DFT results

compound	space group	system	theory	remark	result
MoPt₅Cu₄	P4/mmm	-	r2SCAN+SOC	-	average DOS within approximately ±0.4 eV of the Fermi level 0.767 states/eV per atom
Au₆Ag	P4/mmm	nickel substituting for silver (Ni_Ag), 1 in 4	r2SCAN+rVV10	-	average DOS within approximately ±0.4 eV of the Fermi level 0.289 states/eV per atom
Zr₂V₃Cr	R-3m	niobium substituting for vanadium (Nb_V), 1 in 12	hybrid DFT (HSE06)	-	average DOS within approximately ±0.4 eV of the Fermi level 0.804 states/eV per atom
Mo₂VSnS₈	P3m1	-	DFT (r2SCAN)	-	average DOS within approximately ±0.4 eV of the Fermi level 0.134 states/eV per atom; spin polarization near the Fermi level -6.20 %; maximum local spin moment 1.076 μ_B
Hf₂ZrNi₄Si₄	C2/m	neutral vacancy on the silicon sublattice (V_Si) (6-fold site), 33-atom cell	DFT-PBEsol	doubtful: a label or description may not fit the structure that was computed	average DOS within approximately ±0.4 eV of the Fermi level 0.453 states/eV per atom
BaAu₂In	R-3m	lanthanum substituting for barium (La_Ba), 1 in 8	hybrid DFT (HSE06)	-	average DOS within approximately ±0.4 eV of the Fermi level 0.506 states/eV per atom
YZrN₂	P4/mmm	neutral zirconium-on-yttrium antisite (Zr_Y), 32-atom cell	rev-vdW-DF2	-	average DOS within approximately ±0.4 eV of the Fermi level 0.259 states/eV per atom
Sc8C3Se4O	R-3m	neutral H interstitial, 32-atom cell	r2SCAN+SOC	-	average DOS within approximately ±0.4 eV of the Fermi level 0.300 states/eV per atom
Ba₂Ti₆O₁₃	C2/m	lanthanum substituting for titanium (La_Ti) (site 3 of 3), 1 in 12	r2SCAN+SOC	-	average DOS within approximately ±0.4 eV of the Fermi level 0.270 states/eV per atom
VFeCoGa	F-43m	neutral vacancy on the cobalt sublattice (v_Co), 32-atom cell	DFT-PBEsol	-	average DOS within approximately ±0.4 eV of the Fermi level 0.805 states/eV per atom; spin polarization near the Fermi level 30.67 %; total spin moment per cell 4.906 μ_B; maximum local spin moment 0.659 μ_B
LaPtNiAl	R3m	-	r2SCAN+SOC	-	average DOS within approximately ±0.4 eV of the Fermi level 0.554 states/eV per atom
ordered Zr₀.₂₅Ti₀.₇₅Fe	P4/mmm	neutral zirconium-on-titanium antisite (Zr_Ti) (site 2 of 3), 32-atom cell	DFT-PBEsol	doubtful	average DOS within approximately ±0.4 eV of the Fermi level 0.563 states/eV per atom
NbW₃Se₄Te₄	P3m1	-	hybrid DFT (HSE06)	doubtful	average DOS within approximately ±0.4 eV of the Fermi level 0.201 states/eV per atom
TaSnS₃Se	P3m1	neutral vacancy on the sulfur sublattice (V_S) (site 1 of 3), 24-atom cell	HISS+SOC	-	average DOS within approximately ±0.4 eV of the Fermi level 0.096 states/eV per atom
Ba₂Sr₂Ca₃	R-3m	hafnium substituting for calcium (Hf_Ca) (next to 3 Ba, 1 Ca and 4 Sr), 1 in 12	OFR2	-	average DOS within approximately ±0.4 eV of the Fermi level 1.520 states/eV per atom
HfZr₂Ru₃	P-3m1	-	HISS	-	average DOS within approximately ±0.4 eV of the Fermi level 0.144 states/eV per atom
Ag₈In₂Sn	P-1	neutral tin-on-indium antisite (Sn_In), 33-atom cell	r2SCAN+SOC	-	average DOS within approximately ±0.4 eV of the Fermi level 0.275 states/eV per atom
PuIr₂	Fd-3m	tungsten substituting for plutonium (W_Pu), 1 in 8	DFT-PBEsol	-	average DOS within approximately ±0.4 eV of the Fermi level 2.058 states/eV per atom; spin polarization near the Fermi level 61.31 %; total spin moment per cell 32.47 μ_B; maximum local spin moment 4.693 μ_B
AlRh₇Ni₆Ag₂	I-42m	-	DFT-PBEsol	-	average DOS within approximately ±0.4 eV of the Fermi level 1.332 states/eV per atom; ΔH_mix relative to Al₄Ni₃Ag (P-4m2) and Rh₄Ni₃Ag (P-4m2) -80.20 meV atom⁻¹
Mg4Hf4Sb3As	Amm2	-	hybrid DFT (HSE06)	-	average DOS within approximately ±0.4 eV of the Fermi level 0.371 states/eV per atom; ΔH_mix relative to MgHfSb (I4/mmm) and MgHfAs (I4/mmm) 13.12 meV atom⁻¹
ditantalum silicide	I4/mcm	-	DFT (r2SCAN)	-	average DOS within approximately ±0.4 eV of the Fermi level 0.538 states/eV per atom
Y₃N₂	R-3m	-	DFT-PBEsol	-	average DOS within approximately ±0.4 eV of the Fermi level 0.597 states/eV per atom
Nb2WMoS8	Pm	Ta substituting for Nb (site 1 of 2), 1 in 4	rev-vdW-DF2	-	average DOS within approximately ±0.4 eV of the Fermi level 0.496 states/eV per atom
Y₂Pt₁₀Al₃Ga	Amm2	-	DFT (r2SCAN)	-	average DOS within approximately ±0.4 eV of the Fermi level 0.227 states/eV per atom; ΔH_mix relative to YPt₅Al₂ (I4/mmm) and YPt₅Ga₂ (I4/mmm) 0.548 meV atom⁻¹
Ca₆MgGa	I4/mmm	neutral vacancy on the magnesium sublattice (V_Mg), 32-atom cell	DFT (r2SCAN)	-	average DOS within approximately ±0.4 eV of the Fermi level 0.840 states/eV per atom
Y2PtSi3	P6/mmm	Ni substituting for Pt, 1 in 4	HSEsol	-	average DOS within approximately ±0.4 eV of the Fermi level 0.285 states/eV per atom
Fr2AlSb2	C2/c	neutral Al-on-Sb antisite, 30-atom cell	DFT (r2SCAN)	-	average DOS within approximately ±0.4 eV of the Fermi level 0.543 states/eV per atom
In₅Sn	R32	neutral vacancy on the indium sublattice (V_In) (next to 9 In and 3 Sn), 24-atom cell	DFT (r2SCAN)	doubtful	average DOS within approximately ±0.4 eV of the Fermi level 0.449 states/eV per atom
Mg₄ScZn₅	P4/mmm	neutral zinc-on-scandium antisite (Zn_Sc), 40-atom cell	DFT (r2SCAN)	-	average DOS within approximately ±0.4 eV of the Fermi level 0.351 states/eV per atom
Sr2RuGa6	P-3	-	HSEsol	-	average DOS within approximately ±0.4 eV of the Fermi level 0.316 states/eV per atom
Ir₂Si	Pnma	tin substituting for silicon (Sn_Si), 1 in 8	AM05	-	average DOS within approximately ±0.4 eV of the Fermi level 0.513 states/eV per atom
SrCoSi	P4/nmm	neutral Sr vacancy, 24-atom cell	r2SCAN+SOC	-	average DOS within approximately ±0.4 eV of the Fermi level 0.581 states/eV per atom